| Crystal | Space group | System | Method | Remark | Result |
|---|---|---|---|---|---|
| SiHMe3 adsorbed on hydroxylated bixbyite Y2O3(111), with 3.1 bridging OH per nm² | - | molecularly adsorbed at 0.52 per nm² | r2SCAN+rVV10 | at best metastable, as a reacted form is lower in r2SCAN+rVV10 | E_def(surface) 0.05 eV; ΔE_def of the adsorbate 0.02 eV; interaction energy of the deformed adsorbate and surface -0.72 eV; nonlocal dispersion contribution to the adsorption energy -0.36 eV |
| Ge–O bond-breaking reaction Ge(OH)3-OSiH3 + F⁻ in water (SiGe oxide cluster model) | - | no extra explicit waters, [etchant] = 1 mol/L, by an associative mechanism | ωB97M-V/SMD//B3LYP-D4 | this method missed its lab check; the change with temperature is unreliable; with so few waters the barrier may be far off | ΔG‡(80 °C, largest rise from reactants or any earlier minimum) 72.8 kJ/mol; log₁₀(k_TST/s⁻¹) per bond (80 °C, [etchant] = 1 M) 2.1 |
| antipolar orthorhombic (Pbca) HfO2 with Ga on 9.38% of the cation sites and V on 9.38% of the cation sites | - | stress-free, one quasi-random Hf26Ga3V3O64 cell | GGA-PBEsol | not checked against measurements | shortest axis of the pseudocubic unit cell 4.943 Å; pseudocubic lattice parameter bpc, with apc ≤ bpc ≤ cpc 5.009 Å; longest pseudocubic lattice parameter 5.173 Å |
| amorphous gallium-zinc oxide (1:2 Ga:Zn) | - | O atom (bonded to 1 Ga and 2 Zn at 1.80 to 1.92 Å), melt-quench model no. 5, without defects | HSE06 on r2SCAN geometries | such values missed their lab check; a learned potential made the glass | NQCC C_Q for ¹⁷O 4.65 MHz |
| bond cleavage in CH3CH2OH* to yield CH3CH2O* and H* on Ir(111) with an acetylacetonate adlayer of 3.1 ligands nm⁻² | - | 1.61 nm² cell, acac: acetylacetonate | r2SCAN+rVV10//rev-vdW-DF2 | the same calculation in rev-vdW-DF2 missed its lab check on clean surfaces' barriers; the layer has a lower arrangement that the search missed; the layer rearranges into a lower form than its reference; the search may have missed a lower arrangement of the layer; the clean surface's cell may differ in width | ETS(covered) − ETS(clean), both relative to the gas phase 0.30 eV |
| pristine InP(110) | - | reaction SiH4(g) → SiH3* + H* (dissociative adsorption; SiH3 goes to the P atom and H to the In atom) at two top atoms that face each other across a trough (bare In and bare P), 1.47 nm² surface cell | transition-state theory on r2SCAN+rVV10 | this method missed its lab check on barriers | common logarithm of the reaction rate in s⁻¹ per open site under 1 Torr of reactant gas at 400 °C 1.5; common logarithm of the reaction rate in s⁻¹ per open site under 1 Torr of reactant gas at 550 °C 1.7; common logarithm of the reaction rate in s⁻¹ per open site under 1 Torr of reactant gas at 700 °C 1.8; base-10 logarithm of the forward reaction rate constant (s⁻¹) from the adsorbed complex at 400 °C 8.0; base-10 logarithm of the forward reaction rate constant (s⁻¹) from the adsorbed complex at 550 °C 8.5; base-10 logarithm of the forward reaction rate constant (s⁻¹) from the adsorbed complex at 700 °C 8.8 |
| monoclinic hafnium oxide | - | Ti at the Hf position next to Sc at the Hf position, charge 0, spin 1/2, about C1 symmetry, nucleus: Hf with 7 O at 2.05 to 2.23 Å, 2.23 Å from the atom with the most spin | DD-PBE0 on HSE06 geometries | a lower, rearranged state exists | Voronoi spin population of the atom -0.012 electrons |
| monoclinic gallium oxide | - | C at the O position next to Be at the Ga position, charge 0, spin 1/2, on the Ga site with 4 O at a mean 1.84 Å and the O site with 3 Ga at a mean 1.87 Å, about C1 symmetry, nucleus: Ga with 4 O at 1.83 to 1.87 Å, 4.75 Å from the atom with the most spin | HSE | this charge is never the stable one; the isotropic part lacks core polarization | A_iso(⁶⁹Ga) 21.5 MHz; ⁶⁹Ga anisotropic hyperfine parameter b (A∥ = a + 2b) 1.31 MHz |
| TiN(111) terminated by a full O layer in the next N positions, with H bound to one O in three | - | band of the rock of CH3 bonded to Si (mixed with the antisymmetric Si-C stretch of CH3 bonded to Si; the 2nd highest in wavenumber of 3 such; 2 modes per cell) at the reacting site after the step O-H* + SiMe3(NMe2) → O-SiMe3* + HNMe2, 0.9 nm² supercell | r2SCAN+rVV10 | an idealized termination; the product may have lower forms | band composition (share of the assigned motion) 57 % |
| SiH2Cl2* → SiHCl2* + H* on CoSi2(111), Si-terminated, 0.7 iPr-DAD nm⁻² precoverage | - | 1.49 nm² cell, iPr-dad: 1,4-diisopropyl-1,4-diazabutadiene | r2SCAN+rVV10//rev-vdW-DF2 | not checked against measurements | reaction energy E_rxn, non-interacting separate adsorbates -1.47 eV |
| monoclinic zirconia | No. 14 | Tc at the Zr position, charge +1, spin 1, about C1 symmetry, nucleus: Tc with 7 O at 1.92 to 2.17 Å, part of the defect and with the most spin | r2SCAN on HSE06 geometries | not checked against measurements | CQ(⁹⁹Tc) -26.3 MHz |
| CH3 on Ru(10-15) in the presence of 7.4 nm⁻² of preadsorbed CH3 | - | 1.35 nm² surface supercell | r2SCAN+rVV10//rev-vdW-DF2 | the same calculation in rev-vdW-DF2 missed its lab check on clean surfaces | adsorption energy ΔE_ads (exothermic negative) -1.62 eV; ΔΔE_ads vs. clean surface (positive = weaker binding) 0.98 eV |
| wet-etch step cleaving the Si-H bond of SiH2(GeH3)-H (SiGe cluster model) with F⁻ and NH4⁺ in water | - | 3 additional explicit water molecules, 1 M preassociated etchant, associative pathway | LC-ωPBE-D3(BJ)/SMD//B3LYP-D4 | this method missed its lab check | ΔG of the reactant complex vs. separated reactants (25 °C) 32.3 kJ/mol; ΔG‡(TS1) vs. separated reactants (Si–F formation, 25 °C) 70.1 kJ/mol; free energy ΔG of the reaction intermediate referenced to infinitely separated reactants (adduct, 25 °C) 56.7 kJ/mol; relative Gibbs energy of TS2 (Si-H cleavage and H transfer, 25 °C, separated reactants = 0) 99.6 kJ/mol; relative Gibbs energy of the post-reaction complex (25 °C, separated reactants as zero) -15.5 kJ/mol |
| interstitial B at the Si-terminated CoSi2(111) ∥ Ta-terminated WC-prototype TaN(0001) coincidence interface | - | 0.86 nm² of interface per solute atom, surface cell ratio 7:12, relative rotation 10.9°, residual TaN strain -2.2% / -2.2% | r²SCAN | this method missed its lab check; an idealized interface, with no sites tried inside the TaN; it's nearly two separate defects in one place; on the faces it's nearly two separate defects; the conductor would break within itself first | Rice-Wang embrittlement energy per solute atom, signed negative for embrittlers and positive for cohesion enhancers, solute ending up on the CoSi2 fracture surface 0.29 eV; solute effect on work of separation, ΔW_sep per unit area, solute on the CoSi2 cleavage surface 0.05 J/m² |
| S adatom on Mo(100) | - | - | GGA-PBEsol | the same calculation in r2SCAN+rVV10 missed its lab check on barriers | minimum activation energy for surface diffusion by hopping 1.090 eV |
| diamond (carbon) | - | substitutional Cl, M_tot = 1 μ_B at q = +2, M_tot = 2 μ_B at q = +1 | HSE | the spin is unsure; such energies were too low in their lab check | vertical transition energy for radiative electron capture, initial charge state +2 3.42 eV; vertical photoionisation energy for electron release from charge state +1 4.63 eV; vertical PL energy, valence band hole captured by the defect at q = +1 0.66 eV; vertical hole photoionization energy of the defect in charge state +2 1.88 eV |